Simulation summary

DFT-PBE predicts that orthorhombic PAsO₄ (Cmcm) has a computed band-gap energy of 1.4 eV.
hybrid DFT (HSE06) gives stannite Cu₂CdSnSe₄ (I4̄2m) (ε_biax = -2.4% in the (001) plane) a computed band-gap energy of 0.6 eV. As measured, unstrained Cu2CdSnSe4 (I-42m) has a band gap of 0.9 eV.
DFT (r2SCAN) gives trigonal In₂AlN₃ (P3m1) a computed band-gap energy of 0.5 eV.
DFT-PBE gives orthorhombic Mg₃HgSTe₃ (Pmm2) (+0.5% [100] uniaxial strain) a computed band-gap energy of 1.2 eV.
HSEsol predicts that sigma-Ni₂P₂O₇ (ε_biax = -1% in the (001) plane) (remark: not the ground state) has a computed band-gap energy of 4.9 eV.
DFT-PBE gives CuPt-ordered Ga2PAs (R3m) a computed band-gap energy of 0.7 eV. Experiment gives GaP0.5As0.5 (alloy, F-43m) a band gap of 2.05 eV.
HSE06@PBE gives trigonal CaAs₂O₆ (P3̄1m) a computed band-gap energy of 5.0 eV.
LAK gives monoclinic HfSn₂SiO₈ (P2/m) (using the HfTi₂SiO₈ cell parameters) a computed band-gap energy of 4.1 eV.
GW (G0W0@PBE) gives trigonal Tl₂As₂HfS₆ (P3̄) a computed band-gap energy of 2.5 eV.
GW (G0W0@PBE) gives orthorhombic ordered Sn₀.₅Si₀.₅O₂ (Cmmm) (uniaxially strained by +1.6% along [100], zero transverse strain) a computed band-gap energy of 3.9 eV.
DFT-PBE gives trigonal ordered ZnS₀.₅Se₀.₅ (P3m1) (+2% biaxial strain in (0001), no Poisson relaxation) a computed band-gap energy of 1.2 eV.
PBE0@PBE gives SiCO4 (C2) (at 2.5 GPa) a computed band-gap energy of 7.7 eV.